Calculations on the breakdown of surface-bound CH3 to adsorbed CH2 and one H adatom on molybdenum (110) precovered with 7.1 × 10¹⁴ CH3/cm² (A = 1.12 nm²) with optB88-vdW//rev-vdW-DF2 (remark: not checked against measurements; the layer rearranges into a higher form than its reference, and a lower one may exist) yield a Δ_rE for separately adsorbed species of -0.27 eV.
With r2SCAN+rVV10//rev-vdW-DF2, we obtain for the reaction HCOOH* + O* → HCOO* + OH* on the Ru(10-11) surface (remark: not checked against measurements) a Δ_rE for separately adsorbed species of -0.47 eV.
With rev-vdW-DF2, we obtain for the elementary step SiF2I2* + * → SiF2I* + I* on tetragonal MoSi2(112) with Si termination (remark: not checked against measurements) a Δ_rE for separately adsorbed species of -1.46 eV.
With RPBE//r2SCAN+rVV10, we obtain for the reaction O-H* + O-HfBr3* → (O)2HfBr2* + HBr (later ligand exchange; following O-H* + HfBr4 → O-HfBr3* + HBr; the grafted Hf is bonded to one O and one OH of the surface) on amorphous SiO2 with a surface OH concentration of 4.1 per nm² (surface supercell of 1.45 nm²) (remark: not checked against measurements; one patch of a glass that a learned potential made) an energy of reaction to the separated products of 0.40 eV, a reaction energy including product desorption, at the best site found of 0.10 eV, a ΔE(ads. products), pre-desorption reaction energy of 0.53 eV and a product desorption energy of -0.13 eV.
With RPBE//rev-vdW-DF2, we obtain for the reaction AlH(acac)* → AlH* + acac* on Rh(111) (acac: acetylacetonate) (remark: this method puts whole depositions too far uphill) a Δ_rE for separately adsorbed species of 2.35 eV.
With optB88-vdW//rev-vdW-DF2, we obtain for the reaction WH2(cyclo[CCHCHCHCH])(Cp)* → WH2(Cp)* + cyclo[CCHCHCHCH]* on W(110) (remark: this method puts whole depositions too far uphill) a Δ_rE for separately adsorbed species of 0.25 eV.
Calculations on the reaction O-H* + HfBr4 → O-HfBr3* + HBr (first ligand exchange) on hydroxylated monoclinic HfO2(-111), with 2.3 terminal OH and 2.3 bridging OH per nm² (1.31 nm² cell) with ωB97M-V//r2SCAN+rVV10 (remark: not checked against measurements; other bonds change too) yield a reaction energy from separated reactants to separated products of -2.09 eV, a reaction energy from separated reactants to adsorbed products, before desorption of -2.75 eV and a product desorption energy of 0.65 eV.
Calculations on the reaction CH2NH* → CH2* + NH* on Si-terminated PtSi(011) (axes b < a < c) with optB88-vdW//rev-vdW-DF2 (remark: not checked against measurements; the surface itself rearranges) yield a Δ_rE for separately adsorbed species of 0.73 eV.
Calculations on CCHCHCCHO* dissociation into CCHCHC* and HCO* on Ir(111) with optB88-vdW//rev-vdW-DF2 (remark: not checked against measurements) yield a Δ_rE for separately adsorbed species of -0.27 eV.
With r2SCAN+rVV10, we obtain for the reaction GaCl3 → GaCl2* + Cl* on OH-terminated amorphous Al2O3 (7.2 OH nm⁻²) (supercell area of 1.11 nm²) (remark: not checked against measurements; one patch of a glass that a learned potential made; other bonds change too; the slab has a lower form) a reaction energy to the adsorbed products, relative to the separated reactants of -1.90 eV.